DFT results

| Crystal | Case | Theory | Remark | Result |
|---|---|---|---|---|
| amorphous HfO2 with 6.7 OH per nm² | surface O atom (bonded to H and 2 Hf; 1.3 Å below the surface's top heavy atom; one of 5 alike) | HSE06 ΔSCF on r2SCAN+rVV10 geometries | its lab check passed, but had no case like this; one small patch, and a learned potential made the glass | core-level O 1s binding energy (from the vacuum level, calibrated to one measured line) 536.51 eV; core-level O 1s binding-energy shift (relative to the substrate's own line) 2.16 eV |
| TiN(111)/orthorhombic Hf0.5Zr0.5O2/TiN(111) stack | O atom (bonded to 2 Hf at 2.02 to 2.07 Å and 1 Zr at 2.14 Å; 3.5 Å into the orthorhombic Hf0.5Zr0.5O2 from the electrode's outer plane that the polarization points away from) in a stack | LAK ΔSCF on r2SCAN geometries | atoms' shifts narrowly missed their lab check; one small model of the interface; the stack's own moments are left out; the oxide's binding energies are probably too high | core-level O 1s binding energy (from the Fermi level, calibrated to one measured line) 531.24 eV |
| α-cristobalite SiO2(101) with 4.9 single silanols per nm² | surface O atom (bonded to Si, and to Mo of the adsorbate; 0.4 Å below the adsorbate-free surface's top heavy atom) beside the adsorbed product of the step O-Mo(NtBu)2(NMe2)* → O-Mo(NtBu)(NMe2)(NH)* + Me2C=CH2 (earlier: Mo(NtBu)2(NMe2)2 binds at O-H and loses NMe2 as HNMe2), coverage 0.61 per nm² | r2SCAN ΔSCF on r2SCAN+rVV10 geometries | its lab check passed, but had no case like this; the product may have lower forms | core-level O 1s binding energy (from the vacuum level of the adsorbate-free surface, calibrated to one measured line) 536.77 eV; core-level O 1s binding-energy shift (relative to the substrate's own line) -1.20 eV; initial-state part of the O 1s shift (relative to the substrate's own line) -0.28 eV; final-state (screening) part of the O 1s shift (relative to the substrate's own line) -0.92 eV |
| 4H-SiC(0001), with one H on each top Si atom | O atom (in HO2; bonded to O, and to Si of the surface; accepting an H bond from O) of reacted O3 (split into OH (with H from the slab, on Si) and HO2 (with H from the slab, on Si)), coverage 1.02 per nm² | PBEsol ΔSCF on r2SCAN+rVV10 geometries | other products may be lower; less sure, as electrons probably drifted into a level that the hole pulls down | core-level O 1s binding energy (from the vacuum level of the adsorbate-free surface, calibrated to one measured line) 538.20 eV |
| clean RuAl(110) | O atom (in OH; bonded to H, and to Al and 2 Ru of the surface; one of 2 alike) of reacted H2O2 (split into 2 × OH (on Al and Ru)), surface concentration Γ = 1.00 nm⁻² | RPBE ΔSCF on r2SCAN+rVV10 geometries | its lab check passed, but had no case like this; other products may be lower | core-level O 1s binding energy (from the Fermi level, calibrated to one measured line) 532.22 eV |
| bixbyite-phase In2O3(111) after hydroxylation, with 3.4 OH/nm² in bridging positions | surface O atom (bonded to H and 3 In; donating an H bond to S; 0.9 Å below the adsorbate-free surface's top heavy atom) beside reacted EtSH (split into C2H5S (on In) and H (on O)), surface concentration Γ = 0.56 nm⁻² | PBEsol ΔSCF on r2SCAN+rVV10 geometries | its lab check passed, but had no case like this; other products may be lower | core-level O 1s binding energy (from the vacuum level of the adsorbate-free surface, calibrated to one measured line) 535.87 eV; core-level O 1s binding-energy shift (relative to the substrate's own line) 1.81 eV |
| hydroxylated α-Al2O3(0001) slab carrying 15.3 bridging OH groups per square nanometer of surface | surface O atom (bonded to H and 2 Al, and to Ga of the adsorbate; donating 2 H bonds to O; level with the adsorbate-free surface's top heavy atom) beside intact adsorbed GaCl, surface concentration Γ = 0.73 nm⁻² | PBEsol ΔSCF on r2SCAN+rVV10 geometries | its lab check passed, but had no case like this; partly dissociated, with a bond stretched by over 18% | core-level O 1s binding energy (from the vacuum level of the adsorbate-free surface, calibrated to one measured line) 535.69 eV; core-level O 1s binding-energy shift (relative to the substrate's own line) 1.34 eV |
| bare Ir(111) | O atom (bonded to H and C, and to Ir of the surface; donating an H bond to O) of intact adsorbed hexafluoroacetylacetone (enol), coverage 0.98 per nm² | RPBE ΔSCF on r2SCAN+rVV10 geometries | its lab check passed, but had no case like this | core-level O 1s binding energy (from the Fermi level, calibrated to one measured line) 532.17 eV |